Calculated properties

Q: What does DFT-r2SCAN give for CuSTl (P4/nmm, tetragonal)?
A: The average volume per atom is 21 A^3/atom.